First-principles data

crystal; symmetry; system; theory; result
Al5 As5 In1 Sb1; Cm; under uniaxial strain of +1.6% in the [010] direction; DFT-HSE06; mean atomic volume 24.9 Å³/atom
LiHfRhPb; F-43m; -; DFT-PBEsol; "ν_VRH 0.305; polycrystalline longitudinal sound velocity 4.128 km s⁻¹; transverse wave speed cT in a polycrystalline solid 2.185 km s⁻¹; Debye temperature derived from elastic moduli 283.6 K"
CoPtNi3Al5; P4mm; P4mm order with 18% unlike pairs; DFT-r2SCAN; mean atomic volume 12.2 Å³/atom
Al1 Cu2 Sc2; Immm; -; DFT-PBEsol; "density of states within about 0.2 eV of the Fermi energy 0.866 states/eV per atom; G_VRH 31.80 GPa; Young's modulus E in the Hill approximation 86.14 GPa; ν_VRH 0.354; polycrystalline longitudinal sound velocity 5.396 km s⁻¹; transverse wave speed cT in a polycrystalline solid 2.564 km s⁻¹"